Calculations on heavily cadmium-doped GaAlAs2 (P-4m2) with 12.5% aluminum-site substitution (1.4×10²¹ cm⁻³) (ordered alloy, periodic array of neutral dopants, at the undoped r2SCAN lattice, no spin-orbit coupling) with HSE06 on r2SCAN geometries (remark: not checked against measurements) yield a change in energy with doping of the lowest level arising from valence band edge splitting of -0.768 eV, a spectral weight (SW) of the lowest of the levels split from the top of the valence band of 9 %, a doping shift ΔEv of the second-lowest-energy component of the split VB edge of 0.196 eV and a SW of the 2nd-lowest VBM sublevel of 88 %.
Calculations on bulk SiGe (F-43m) in which 3.12% of the silicon sites are occupied by oxygen (impurity density 7.3×10²⁰ cm⁻³) (ordered alloy, periodic array of neutral dopants, at the undoped r2SCAN lattice, site symmetry 3m, no spin-orbit coupling) with TASK on r2SCAN geometries (remark: not checked against measurements; another form is close in energy, and other methods may prefer it) yield a change in energy with doping of the lowest level arising from valence band edge splitting of -0.119 eV, a spectral weight (SW) of the lowest of the levels split from the top of the valence band of 82 %, a doping shift ΔEv of the second-lowest-energy component of the split VB edge of 0.765 eV and a SW of the 2nd-lowest VBM sublevel of 8 %.
With TASK on r2SCAN geometries, we obtain for anatase-phase TiO2 (space group I41/amd) with 3.12% of the Ti atoms replaced by Ge (9.1×10²⁰ cm⁻³) (periodic array of neutral dopants, at the undoped r2SCAN lattice, no spin-orbit coupling) (remark: not checked against measurements) a change in energy with doping of the lowest level arising from valence band edge splitting of -0.069 eV, a spectral weight (SW) of the lowest of the levels split from the top of the valence band of 16 %, a doping shift ΔEv of the second-lowest-energy component of the split VB edge of 0.020 eV and a SW of the 2nd-lowest VBM sublevel of 83 %.
With TASK on r2SCAN geometries, we obtain for cubic SrTiO3 (Pm-3m) doped with Mo on 12.5% of the Ti sites (2.1×10²¹ cm⁻³) (periodic array of neutral dopants, at the undoped r2SCAN lattice, no spin-orbit coupling) (remark: not checked against measurements; its carriers are neither clearly free nor bound) a dopant-induced shift ΔE of the lowest-lying sublevel of the minority-spin valence-band edge of -0.237 eV, a spectral weight of the lowest-lying minority-spin level derived from the valence-band edge of 22 %, a dopant-induced shift ΔE of the second-lowest sublevel of the minority-spin valence-band edge of -0.088 eV and a minority-spin spectral weight of the second-lowest VBM sublevel of 78 %.
With r2SCAN on r2SCAN+rVV10 geometries, we obtain for 2H-MoTe2 (P63/mmc) substitutionally doped with arsenic to 2.6×10²⁰ cm⁻³ (1% of the tellurium sites) (bulk layered crystal, periodic array of neutral dopants, at the undoped r2SCAN+rVV10 lattice, no spin-orbit coupling) (remark: not checked against measurements) a dopant-induced shift ΔE of the lowest-lying sublevel of the minority-spin valence-band edge of -0.195 eV, a spectral weight of the lowest-lying minority-spin level derived from the valence-band edge of 12 %, a dopant-induced shift ΔE of the second-lowest sublevel of the minority-spin valence-band edge of 0.067 eV and a minority-spin spectral weight of the second-lowest VBM sublevel of 84 %.
With LAK on r2SCAN geometries, we obtain for heavily cadmium-doped GaAlAs2 (P-4m2) with 12.5% gallium-site substitution (1.4×10²¹ cm⁻³) (ordered alloy, periodic array of neutral dopants, at the undoped r2SCAN lattice, no spin-orbit coupling) (remark: not checked against measurements) a change in energy with doping of the lowest level arising from valence band edge splitting of -0.622 eV, a spectral weight (SW) of the lowest of the levels split from the top of the valence band of 10 %, a doping shift ΔEv of the second-lowest-energy component of the split VB edge of 0.195 eV and a SW of the 2nd-lowest VBM sublevel of 88 %.
Calculations on 2H-MoTe2 (P63/mmc) with N on 1% of the Te sites (2.6×10²⁰ cm⁻³) (bulk layered crystal, periodic array of neutral dopants, at the undoped r2SCAN+rVV10 lattice, no spin-orbit coupling) with LAK on r2SCAN+rVV10 geometries (remark: not checked against measurements; the valence band edge is ill-defined) yield a dopant-induced shift ΔE of the lowest-lying sublevel of the minority-spin valence-band edge of -0.105 eV, a spectral weight of the lowest-lying minority-spin level derived from the valence-band edge of 56 %, a dopant-induced shift ΔE of the second-lowest sublevel of the minority-spin valence-band edge of 0.329 eV and a minority-spin spectral weight of the second-lowest VBM sublevel of 34 %.
With LAK on r2SCAN geometries, we obtain for InGaZnO4:B (R3m, 11.1% substitution on the Ga site, [B] = 1.4×10²¹ cm⁻³) (crystal with Ga and Zn in separate layers, periodic array of neutral dopants, at the undoped r2SCAN lattice, site symmetry m, no spin-orbit coupling) (remark: not checked against measurements; another form is close in energy, and other methods may prefer it; the valence band edge is ill-defined) a change in energy with doping of the lowest level arising from valence band edge splitting of -0.239 eV, a spectral weight (SW) of the lowest of the levels split from the top of the valence band of 43 %, a doping shift ΔEv of the second-lowest-energy component of the split VB edge of 0.261 eV, a SW of the 2nd-lowest VBM sublevel of 21 %, a shift of the third-lowest valence-band-edge sublevel upon doping of 0.302 eV and a share of spectral weight in the third-lowest sublevel of the split VBM of 18 %.
Calculations on heavily tantalum-doped ZnO (P63mc, 6.25% of the zinc replaced, 2.6×10²¹ dopant atoms/cm³) (periodic array of neutral dopants, at the undoped r2SCAN lattice, site symmetry 1, no spin-orbit coupling) with DFT (r2SCAN) (remark: not checked against measurements; the host is distorted throughout the cell; another form is close in energy, and other methods may prefer it; its carriers are neither clearly free nor bound) yield a change in energy with doping of the lowest level arising from valence band edge splitting of -0.568 eV, a spectral weight (SW) of the lowest of the levels split from the top of the valence band of 7 %, a doping shift ΔEv of the second-lowest-energy component of the split VB edge of -0.047 eV and a SW of the 2nd-lowest VBM sublevel of 52 %.
With LAK on r2SCAN geometries, we obtain for heavily tellurium-doped AlN (P63mc, 6.25% of the nitrogen replaced, 3.0×10²¹ dopant atoms/cm³) (periodic array of neutral dopants, at the undoped r2SCAN lattice, no spin-orbit coupling) (remark: not checked against measurements; the structure may be peculiar to so small a cell) a ΔE on doping, lowest split VBM level (majority spin) of -0.870 eV, a spectral weight of the lowest majority-spin VBM-derived level of 35 %, a doping-induced shift of the second-lowest level of the split valence band edge (majority spin) of 0.493 eV and a spectral weight of the second-lowest-energy component of the split valence band maximum in the majority-spin channel of 56 %.
Calculations on MgZnO2 (Pmc21) with Cl on 6.25% of the O sites (2.6×10²¹ cm⁻³) (ordered alloy, periodic array of neutral dopants, site beside 2 Mg and 2 Zn, at the undoped r2SCAN lattice, site symmetry m, no spin-orbit coupling) with HSE06 on r2SCAN geometries (remark: not checked against measurements; another form is close in energy, and other methods may prefer it) yield a change in energy with doping of the lowest level arising from valence band edge splitting of -0.472 eV, a spectral weight (SW) of the lowest of the levels split from the top of the valence band of 12 %, a doping shift ΔEv of the second-lowest-energy component of the split VB edge of -0.075 eV and a SW of the 2nd-lowest VBM sublevel of 77 %.
With LAK on r2SCAN geometries, we obtain for bulk SiGe (F-43m) in which 3.12% of the germanium sites are occupied by zinc (impurity density 7.3×10²⁰ cm⁻³) (ordered alloy, periodic array of neutral dopants, at the undoped r2SCAN lattice, no spin-orbit coupling) (remark: not checked against measurements) a change in energy with doping of the lowest level arising from valence band edge splitting of -0.636 eV, a spectral weight (SW) of the lowest of the levels split from the top of the valence band of 15 %, a doping shift ΔEv of the second-lowest-energy component of the split VB edge of 0.269 eV and a SW of the 2nd-lowest VBM sublevel of 83 %.